DFT results

[MACE-MPA-0 (machine-learned potential)] In2O3 in Cmc21: enthalpy of formation = -1.50 eV/atom; vs expt.: In2O3 (bixbyite, Ia-3): formation enthalpy -926 kJ/mol
[DFT (PBEsol)] Fe3Zn2Sn in P-3m1: net spin moment = 0.93 μB per atom
[r2SCAN meta-GGA] Rh2CoAl3 in Cmmm: DOS within ~0.2 eV of EF = 0.323 states/eV per atom
[HSE06 hybrid DFT] Hf4Co3Au in Pm, lattice parameters set to Hf4Pt3Au values: computed bandgap = 0.00 eV
[PBEsol+DMFT] Ti6Fe2Co3Ir in I4mm: computed bandgap = 0.00 eV
[r2SCAN meta-GGA] Sr2LuNbO6 in C2/m: enthalpy of formation = -3.44 eV/atom
[DFT (PBEsol)] CoRh in P-3m1: volume = 12.1 Å³/atom
[r2SCAN meta-GGA] Na4Ga4As3P in P1: crystal density = 3.821 g/cc, avg. NN distance rNN = 2.627 Å, lattice parameter a = 5.243 Å, unit cell dimension b = 7.681 Å, length of lattice vector c = 8.195 Å, avg. NN distance at the Ga site (4 neighbors) = 2.521 Å
[optB86b-vdW] Co7Pb in I4/mmm (remark: doubtful: it includes the strain energy of another functional's geometry): enthalpy of formation = 0.24 eV/atom
[MACE-MPA-0 (machine-learned potential)] Ba2TlSbO6 in P4/mmm: volume = 15.8 Å³/atom
[r2SCANh] Ag2ZnSnS4 in P-42c: computed bandgap = 1.39 eV
[AM05] MnPdPtNi in Pmmm: volume = 13.2 Å³/atom